{"compound": "ScZr2Sn", "space_group": "P4/mmm", "method": "DFT-r2SCAN", "bulk modulus B0 [GPa]": 86}
{"compound": "VMo2O6", "space_group": "P42/mnm", "system": "neutral O vacancy, O-rich", "method": "DFT-r2SCAN", "defect formation enthalpy ΔHf [eV]": 5.20}
{"compound": "Ca5Al2Sb6", "space_group": "Pbam", "system": "(010) face", "method": "r²SCAN+rVV10", "VBM depth below vacuum (semi-local functional) [eV]": 3.02, "EA (semi-local DFT) [eV]": 2.68}
{"compound": "Sc6IrO12", "space_group": "R-3", "system": "interstitial H", "method": "DFT-r2SCAN", "binding energy (BE) of one additional H atom [eV]": 0.61, "relaxation volume Ω_rel of an interstitial hydrogen atom [Å3]": 4.0, "net spin moment change of the simulation cell after inserting one hydrogen atom [μB]": 1}
{"compound": "Ca3Zr2O7", "space_group": "I4/mmm", "method": "DFT-HSE06", "calculated energy gap [eV]": 4.63}
{"compound": "B3 beryllium sulphide", "method": "HSE06 with spin-orbit coupling where it matters, at 300 K", "HSE06 density-of-states hole mass mdh [m₀]": 1.38}
{"compound": "PdV2O6", "space_group": "C2/c", "method": "r²SCAN+U+rVV10", "density [g cm⁻³]": 4.13, "signed distance to the hull of all other phases (positive above) [meV atom⁻¹]": 40}
{"compound": "RbC4O4N3H2", "space_group": "P21/c", "method": "DFT-r2SCAN", "enthalpy of formation [eV/atom]": -0.71}